First-principles data

Crystal & Functional & Remark & Schottky barrier to the conduction band [eV] & Schottky barrier to the valence band [eV] \\
\hline
Fm-3m Ag(111) on R-3m Sr3P2O8(0001) & r2SCAN+rVV10 with HSE06 band edges & this method failed a lab check: a barrier's change between two metals on one substrate & 5.06 & 2.47 \\